Relaxed structures from a DFT study of these cases:
- Pd in place of one Si atom in the top plane of the Si-terminated tetragonal WSi2(112) surface
- Pd in place of one Si atom 0.5 Å below the Si-terminated tetragonal WSi2(112) surface
- Pd in place of one Si atom 2.5 Å below the Si-terminated tetragonal WSi2(112) surface
- Pd in place of one Si atom 4.4 Å below the Si-terminated tetragonal WSi2(112) surface

They can include metastable forms, forms that only their symmetry keeps from distorting, and reference structures, such as a clean host or a free molecule. Many lattices were held, and may come from another functional. Learned potentials proposed many of the starting structures, and made any amorphous part.

A slab (1 Pd, 47 Si and 20 W atoms), relaxed in rev-vdW-DF2 with the first 20 atoms held:
68
Lattice="9.1245 0 0 -4.5622 9.0855 0 0 0 24" pbc="T T F"
Si 2.281 3.577 5.5
Si 6.843 3.577 5.5
Si -2.281 8.12 5.5
Si 2.281 8.12 5.5
Si 0 2.423 6.17
Si 4.562 2.423 6.17
Si 0 6.966 6.17
Si 4.562 6.966 6.17
W 2.281 1.302 6.821
W 6.843 1.302 6.821
W -2.281 5.844 6.821
W 2.281 5.844 6.821
Si 0 0.18 7.473
Si 4.562 0.18 7.473
Si 0 4.723 7.473
Si 4.562 4.723 7.473
Si 2.281 3.569 8.143
Si 6.843 3.569 8.143
Si -2.281 8.111 8.143
Si 2.281 8.111 8.143
W 0 2.439 8.818
W 4.562 2.439 8.818
W 0.002 6.978 8.812
W 4.56 6.979 8.813
Si 2.281 1.302 9.42
Si 6.842 1.299 9.416
Si -2.282 5.84 9.414
Si 2.28 5.842 9.417
Si 0.003 0.155 10.109
Si 4.562 0.155 10.11
Si -0.003 4.698 10.121
Si 4.569 4.698 10.122
W -2.28 8.106 10.749
W 2.283 3.569 10.759
W 6.843 3.568 10.769
W 2.281 8.109 10.76
Si -0.007 2.445 11.473
Si 4.567 2.445 11.474
Si -0.002 6.983 11.465
Si 4.562 6.984 11.466
Si 2.282 1.296 12.097
Si 6.845 1.291 12.093
Si -2.279 5.827 12.077
Si 2.284 5.835 12.106
W 0.008 0.151 12.718
W 4.559 0.151 12.721
W 0.006 4.701 12.757
W 4.56 4.701 12.761
Si 2.278 3.545 13.33
Si -2.284 8.099 13.321
Si 2.284 8.089 13.343
Si 6.846 3.547 13.424
Si 0.019 6.977 14.231
Si 4.551 6.974 14.234
Si -0.035 2.475 14.299
Si 4.604 2.472 14.286
W 6.847 1.241 14.62
W -2.278 5.861 14.612
W 2.284 1.276 14.654
W 2.282 5.793 14.675
Si 0.011 0.191 15.32
Si 4.577 0.199 15.324
Si -0.111 4.707 15.435
Si 4.693 4.694 15.444
Si 2.318 3.504 15.784
Si -2.219 8.038 15.803
Si 2.326 8.036 15.834
Pd 6.866 3.592 16.133

A slab (1 Pd, 47 Si and 20 W atoms), relaxed in rev-vdW-DF2 with the first 20 atoms held:
68
Lattice="9.1245 0 0 -4.5622 9.0855 0 0 0 24" pbc="T T F"
Si 2.281 3.577 5.5
Si 6.843 3.577 5.5
Si -2.281 8.12 5.5
Si 2.281 8.12 5.5
Si 0 2.423 6.17
Si 4.562 2.423 6.17
Si 0 6.966 6.17
Si 4.562 6.966 6.17
W 2.281 1.302 6.821
W 6.843 1.302 6.821
W -2.281 5.844 6.821
W 2.281 5.844 6.821
Si 0 0.18 7.473
Si 4.562 0.18 7.473
Si 0 4.723 7.473
Si 4.562 4.723 7.473
Si 2.281 3.569 8.143
Si 6.843 3.569 8.143
Si -2.281 8.111 8.143
Si 2.281 8.111 8.143
W -0.004 2.436 8.817
W 4.565 2.439 8.818
W 0.003 6.98 8.808
W 4.559 6.981 8.814
Si 2.279 1.299 9.422
Si 6.844 1.301 9.421
Si -2.285 5.838 9.415
Si 2.283 5.84 9.413
Si 0.002 0.154 10.116
Si 4.562 0.163 10.109
Si -0.001 4.691 10.117
Si 4.567 4.695 10.117
W 2.272 3.563 10.753
W 6.852 3.565 10.783
W -2.282 8.109 10.756
W 2.282 8.117 10.771
Si -0.005 6.976 11.402
Si -0.008 2.434 11.476
Si 4.569 2.454 11.482
Si 4.565 6.98 11.465
Si 2.282 1.292 12.101
Si 6.841 1.297 12.1
Si -2.289 5.821 12.097
Si 2.294 5.835 12.092
W 4.553 0.147 12.724
W 0.013 4.713 12.735
W 4.552 4.705 12.716
W 0.011 0.14 12.757
Si 2.301 3.544 13.332
Si -2.279 8.082 13.361
Si 2.279 8.096 13.375
Si 6.834 3.559 13.494
Si 0.016 6.951 13.952
Si 4.547 6.96 14.225
Si -0.04 2.471 14.31
Si 4.59 2.521 14.317
W 6.841 1.213 14.604
W 2.289 1.273 14.645
W -2.289 5.85 14.642
W 2.288 5.803 14.66
Si -0.003 0.208 15.368
Si 4.565 0.298 15.366
Si -0.108 4.691 15.411
Si 4.627 4.738 15.399
Si 2.097 3.493 15.787
Si -2.291 8.048 15.857
Si 2.231 8.027 15.884
Pd -0.043 7.091 16.31

A slab (1 Pd, 47 Si and 20 W atoms), relaxed in rev-vdW-DF2 with the first 20 atoms held:
68
Lattice="9.1245 0 0 -4.5622 9.0855 0 0 0 24" pbc="T T F"
Si 2.281 3.577 5.5
Si 6.843 3.577 5.5
Si -2.281 8.12 5.5
Si 2.281 8.12 5.5
Si 0 2.423 6.17
Si 4.562 2.423 6.17
Si 0 6.966 6.17
Si 4.562 6.966 6.17
W 2.281 1.302 6.821
W 6.843 1.302 6.821
W -2.281 5.844 6.821
W 2.281 5.844 6.821
Si 0 0.18 7.473
Si 4.562 0.18 7.473
Si 0 4.723 7.473
Si 4.562 4.723 7.473
Si 2.281 3.569 8.143
Si 6.843 3.569 8.143
Si -2.281 8.111 8.143
Si 2.281 8.111 8.143
W -0.001 2.436 8.816
W 4.562 2.436 8.814
W 0 6.98 8.818
W 4.562 6.984 8.815
Si 2.279 1.298 9.417
Si 6.843 1.298 9.417
Si -2.282 5.841 9.419
Si 2.28 5.841 9.418
Si 0.002 0.161 10.131
Si 4.564 0.151 10.112
Si 0.002 4.693 10.116
Si 4.563 4.698 10.112
W 2.286 3.565 10.754
W 6.839 3.565 10.756
W -2.285 8.108 10.764
W 2.286 8.107 10.764
Si -0.001 2.436 11.479
Si 4.563 2.436 11.459
Si -0.001 6.98 11.473
Si 4.561 6.991 11.457
Si 2.279 1.291 12.085
Si 6.849 1.291 12.085
Si -2.276 5.832 12.103
Si 2.277 5.832 12.101
W 4.564 0.155 12.719
W 0.001 4.689 12.734
W 4.563 4.71 12.722
W 0.002 0.158 12.76
Si 2.27 3.531 13.342
Si 6.86 3.531 13.343
Si -2.243 8.096 13.355
Si 2.246 8.094 13.354
Si 4.564 6.975 14.148
Si 4.562 2.467 14.238
Si 0.001 2.371 14.291
Si 0.002 7.008 14.342
W 2.366 1.26 14.621
W 6.765 1.257 14.619
W -2.28 5.793 14.656
W 2.287 5.794 14.653
Si -0.002 4.698 15.328
Si 4.559 4.738 15.337
Si 4.565 0.165 15.362
Pd 0.002 0.298 15.77
Si 2.346 3.475 15.825
Si 6.721 3.471 15.822
Si -2.585 8.045 15.786
Si 2.588 8.046 15.788

A slab (1 Pd, 47 Si and 20 W atoms), relaxed in rev-vdW-DF2 with the first 20 atoms held:
68
Lattice="9.1245 0 0 -4.5622 9.0855 0 0 0 24" pbc="T T F"
Si 2.281 3.577 5.5
Si 6.843 3.577 5.5
Si -2.281 8.12 5.5
Si 2.281 8.12 5.5
Si 0 2.423 6.17
Si 4.562 2.423 6.17
Si 0 6.966 6.17
Si 4.562 6.966 6.17
W 2.281 1.302 6.821
W 6.843 1.302 6.821
W -2.281 5.844 6.821
W 2.281 5.844 6.821
Si 0 0.18 7.473
Si 4.562 0.18 7.473
Si 0 4.723 7.473
Si 4.562 4.723 7.473
Si 2.281 3.569 8.143
Si 6.843 3.569 8.143
Si -2.281 8.111 8.143
Si 2.281 8.111 8.143
W 0.006 2.439 8.812
W 4.556 2.438 8.808
W -0.001 6.981 8.81
W 4.563 6.981 8.813
Si 2.281 1.298 9.421
Si 6.843 1.297 9.43
Si -2.282 5.837 9.422
Si 2.28 5.844 9.419
Si 0.003 0.16 10.117
Si 4.562 0.161 10.117
Si 0 4.699 10.112
Si 4.568 4.696 10.116
W 6.845 3.558 10.718
W 2.282 3.574 10.766
W -2.281 8.099 10.756
W 2.281 8.115 10.763
Si -0.028 2.457 11.485
Si 4.598 2.451 11.483
Si -0.002 6.979 11.452
Si 4.564 6.977 11.454
Si 2.279 1.285 12.082
Si -2.276 5.77 12.128
Si 2.275 5.85 12.089
Si 6.841 1.308 12.173
W 0.005 0.139 12.732
W 4.553 0.143 12.732
W 0.041 4.733 12.724
W 4.533 4.721 12.735
Si 2.299 3.533 13.338
Si -2.284 8.072 13.335
Si 2.273 8.068 13.362
Pd 6.853 3.431 13.511
Si -0.068 2.387 14.216
Si 4.558 2.399 14.219
Si 4.541 7.005 14.244
Si -0.01 7.006 14.266
W 2.273 1.246 14.649
W 2.275 5.778 14.655
W -2.293 5.859 14.679
W 6.827 1.08 14.809
Si -0.116 4.734 15.34
Si -0.005 0.156 15.368
Si 4.5 0.153 15.363
Si 4.472 4.751 15.356
Si 1.866 3.442 15.794
Si -2.385 8.028 15.841
Si 6.339 3.412 15.876
Si 2.163 7.926 15.89

A slab (1 Pd, 47 Si and 20 W atoms), relaxed in rev-vdW-DF2 with the first 20 atoms held:
68
Lattice="9.1245 0 0 -4.5622 9.0855 0 0 0 24" pbc="T T F"
Si 2.281 3.577 5.5
Si 6.843 3.577 5.5
Si -2.281 8.12 5.5
Si 2.281 8.12 5.5
Si 0 2.423 6.17
Si 4.562 2.423 6.17
Si 0 6.966 6.17
Si 4.562 6.966 6.17
W 2.281 1.302 6.821
W 6.843 1.302 6.821
W -2.281 5.844 6.821
W 2.281 5.844 6.821
Si 0 0.18 7.473
Si 4.562 0.18 7.473
Si 0 4.723 7.473
Si 4.562 4.723 7.473
Si 2.281 3.569 8.143
Si 6.843 3.569 8.143
Si -2.281 8.111 8.143
Si 2.281 8.111 8.143
W 0.001 2.438 8.803
W 4.56 2.442 8.753
W 0 6.985 8.803
W 4.56 6.975 8.812
Si 2.303 1.309 9.434
Si 6.822 1.309 9.433
Si -2.286 5.838 9.417
Si 2.287 5.838 9.418
Si 0.003 0.154 10.119
Si 0.001 4.712 10.103
Si 4.564 0.199 10.17
Si 4.564 4.629 10.161
W 2.219 3.585 10.741
W 6.909 3.586 10.736
W -2.29 8.097 10.754
W 2.288 8.098 10.756
Si -0.001 6.961 11.45
Si 0.004 2.413 11.469
Si 4.563 6.98 11.461
Pd 4.57 2.366 11.552
Si 2.337 1.282 12.106
Si 6.792 1.279 12.102
Si -2.281 5.828 12.099
Si 2.275 5.826 12.099
W -0.002 4.676 12.731
W 4.557 0.016 12.829
W 0.002 0.136 12.756
W 4.559 4.776 12.779
Si 2.298 3.527 13.317
Si 6.844 3.529 13.307
Si -2.288 8.066 13.349
Si 2.298 8.067 13.343
Si -0.018 2.435 14.236
Si 4.537 2.399 14.171
Si -0.02 6.951 14.234
Si 4.544 6.985 14.261
W 2.27 1.229 14.676
W 6.862 1.225 14.666
W -2.29 5.767 14.674
W 2.287 5.768 14.674
Si -0.039 0.181 15.393
Si 4.52 0.181 15.429
Si -0.055 4.716 15.372
Si 4.508 4.731 15.392
Si 2.026 3.442 15.811
Si 6.501 3.415 15.781
Si -2.53 7.964 15.83
Si 2.046 7.975 15.818
